Simulation summary

crystal & system & method & remark & O 1s binding energy relative to the average for oxygen in the defect-free film [eV] \\
\hline
amorphous InGaZnO4 & O atom (neighbours Ga at 1.86 Å (which has 4 O), Zn at 1.99 Å (4 O), In at 2.14 Å (6 O); 2.71 Å from the defect) at an O vacancy (charge 0; the missing O was bonded to 3 In and 1 Zn; nearest metals In at 1.5 Å, In at 2.0 Å, In at 2.4 Å, Zn at 2.5 Å and Zn at 3.1 Å) & LAK ΔSCF on r2SCAN geometries & not checked against measurements; a learned potential made the glass & 0.10 \\